DFT results

| Formula | Space group | Method | Heat of formation [eV per atom] |
|---|---|---|---|
| rhombohedral CeSmN2 | #166 | DFT-r2SCAN | -1.73 |
| tetragonal CoNi2OsIr4Pt2 | #123 | DFT-r2SCAN | -0.04 |